1. Mo2RuCu (space group P4mm), (110) surface, 6.7 Å film: hybrid DFT (HSE06) electronic density of states near the Fermi level (within about 0.2 eV) 0.760 states/eV per atom